DFT results

When the activated complex in the gas-phase protolytic reaction between SiH2I2 and (CH3)2NNH2 that yields SiHI2NHN(CH3)2 and H2 (singlet PES) is calculated with ωB97X-D3(BJ), the H-H distance (forming bond) is 1.09 Å and the H-H Mayer bond order (forming bond) is 0.41.